Computed values

Compound	Symmetry	System	Method	Result
Hf2TiCN2	P3m1	B substituting for C, 1 in 4	DFT-PBE	electronic DOS in a window of about ±0.4 eV centered on the Fermi energy 0.276 states/eV per atom
orthorhombic Fe5CoPt2Ni2	Pmm2	-	DFT-PBEsol	electronic DOS in a window of about ±0.4 eV centered on the Fermi energy 0.932 states/eV per atom; DOS spin polarization near EF -36.67 %; maximum local spin moment 2.792 μ_B